{"compound": "C40 VSi₂", "space_group": "No. 180", "system": "(0001) biaxial strain, ε_∥ = +3%, ε_⊥ = 0", "method": "PET-OMAD-S (machine-learned potential)", "strain energy per atom [meV atom⁻¹]": 26.53, "average in-plane stress (tensile positive) [GPa]": 10.58}
{"compound": "monoclinic In₃GaAl₂Sb₆", "space_group": "No. 8", "system": "under biaxial strain of +1.6% in the (100) plane", "method": "DFT (PBEsol)", "strain energy per atom [meV atom⁻¹]": 4.543, "average in-plane stress (tensile positive) [GPa]": 1.408}
{"compound": "MgHgZn2S4", "space_group": "P3m1", "system": "-2.4% biaxial strain in the (0001) plane", "method": "PET-OMat-S (machine-learned potential)", "strain energy per atom [meV atom⁻¹]": 8.609, "average in-plane stress (tensile positive) [GPa]": -2.652}
{"compound": "trigonal MgZn₃O₄", "space_group": "No. 156", "system": "(0001) biaxial strain, ε_∥ = +2.4%, ε_⊥ = 0", "method": "rigid-ion Morse (force field)", "strain energy per atom [meV atom⁻¹]": 13.19, "average in-plane stress (tensile positive) [GPa]": 7.062}
{"compound": "MoS2", "system": "sheet, -1.6% uniaxial strain in its plane, at right angles to a shortest lattice vector", "method": "PET-OMAD-S (machine-learned potential)", "strain energy per atom [meV atom⁻¹]": 2.993, "2D uniaxial stress σ (positive in tension) [N/m]": -1.980}
{"compound": "perovskite MgGeO₃", "space_group": "No. 62", "system": "under biaxial strain of +1% in the (001) plane", "method": "rigid-ion Morse (force field)", "strain energy per atom [meV atom⁻¹]": 2.551, "average in-plane stress (tensile positive) [GPa]": 4.276}
{"compound": "monoclinic KLaC₂O₆", "space_group": "No. 8", "system": "under biaxial strain of -1.5% in the (001) plane", "method": "AM05", "strain energy per atom [meV atom⁻¹]": 1.722, "average in-plane stress (tensile positive) [GPa]": -1.366}
{"compound": "MgZn5O6", "space_group": "P3m1", "system": "-3% uniaxial strain along [1-100]", "method": "PET-MAD-S 1.6 (machine-learned potential)", "strain energy per atom [meV atom⁻¹]": 3.881, "uniaxial normal stress (compression negative) [GPa]": -3.413}